Simulation summary

Task: estimate the PBEsol result for tetragonal Sr2SiPtO6 in #87.
Answer: volume 11.0 Å³ per atom

Task: estimate the LDA (VWN) result for orthorhombic Cr5Ru3 in #65.
Answer: D(E) averaged from about 0.2 eV below to about 0.2 eV above EF 0.964 states/eV per atom and largest single-site spin moment (m_max) 0.000 Bohr magnetons

Q: What does LDA give for orthorhombic TiMnFePt in #47?
A: The D(E) averaged from about 0.2 eV below to about 0.2 eV above EF is 1.015 states/eV per atom, the avg. Fermi velocity vF is 2.574 10⁵ m/s, the DOS spin polarization near EF is -14.17 % and the largest single-site spin moment (m_max) is 2.642 Bohr magnetons.

Task: estimate the TM result for rhombohedral RuPt2AgCu4 in #166 (+1.5% (11-20) biaxial strain).
Answer: D(E) averaged from about 0.2 eV below to about 0.2 eV above EF 0.628 states/eV per atom, DOS spin polarization near EF -39.58 % and largest single-site spin moment (m_max) 1.479 Bohr magnetons